Compound; Symmetry; Case; Method; Volume [Å³/atom]
Al₃Cr₄Ta; P4/mmm; -; DFT-PBEsol; 13.9
Ge₆SSe₃Te₂; P3m1; (0001)-plane biaxial strain: +3%; DFT-PBEsol; 23.3
InAl₃Ru₂Ag; Amm2; -; PET-OMAD-S (machine-learned potential); 15.3
Ni₂NpGe₂; I4/mmm; -; DFT (r2SCAN); 16.1